Simulation summary

Ag5 Ga4 Sn1 (#12) / DFT (r2SCAN) / formation energy 0.1 eV/atom
Fe1 Mn1 N2 (#122) / DFT (r2SCAN) / plasma frequency 1.87 eV / rms Fermi velocity 1.97 ×10⁵ m/s / resistivity times mean free path 29.3 ×10⁻¹⁶ Ω m² / lowest plasma frequency 1.83 eV / highest plasma frequency 1.95 eV / resistivity times mean free path along best axis 27.2 ×10⁻¹⁶ Ω m²